According to LDA, HfO2 (polar orthorhombic Pca2₁) doped with Sc on 6.25% of the cation sublattice and charge-balanced by vacancies on 1.56% of O sites ((111) film with εxx = εyy = +1% in the film plane, one Hf30Sc2O63 SQS supercell, homogeneous reversal, former spacer layers carrying the polarization afterwards and former polar layers acting as spacers) (remark: not checked against measurements) has an energy offset of the reversed-polarization state from the starting state, without dopant migration of 10.7 meV per formula unit and a spontaneous polarization Ps (half the switched charge along c) of 50.6 μC/cm2.
According to r2SCAN+rVV10, polar orthorhombic Hf0.75Zr0.25O2 (space group 29) with a cation-site Ge fraction of 6.25% (stress-free cell, one SQS of composition Hf23Zr7Ge2O64, uniform +P to -P reversal, polar ↔ spacer layers) (remark: not checked against measurements) has an energy offset of the reversed-polarization state from the starting state, without dopant migration of -1.9 meV per formula unit and a spontaneous polarization Ps (half the switched charge along c) of 44.6 μC/cm2.
At the LDA level, Y- and Cl-doped o-ZrO2 (Pca2₁), Y on 6.25% of cation sites and Cl on 3.12% of anion sites (stress-free cell, one SQS of composition Zr30Y2O62Cl2, uniform +P to -P reversal, polar ↔ spacer layers) (remark: not checked against measurements) shows an energy offset of the reversed-polarization state from the starting state, without dopant migration of 60.2 meV per formula unit and a spontaneous polarization Ps (half the switched charge along c) of 48.0 μC/cm2.